DFT results

* TaS₂, ultrathin sheet, parallel-stacked bilayer with S in the hollow position: r²SCAN work function 6.1 eV